Computed values

Ta<sub>2</sub>Os<sub>3</sub>IrZn<sub>2</sub> (Pn-3m, #224) | DFT (r2SCAN) | net magnetic moment μ: 0.0 μB/atom